Calculated properties

Within r2SCAN shifted to the HSE06 gap, Sm3ReO8 [P21/c, #14] is found to have a refractive index at 589 nm (at 8° from c) of 2.44, a refractive index at 589 nm (nearly perpendicular to the bc plane) of 2.47 and a refractive index at 589 nm (along b) of 2.49.
InSnBi [F-43m, #216] was studied in r2SCAN+rVV10 (remark: elastically unstable), where its elastic constant (C11) equals 41.7 GPa, its elastic constant (C12) equals 38.5 GPa and its elastic constant (C44) equals -3.3 GPa.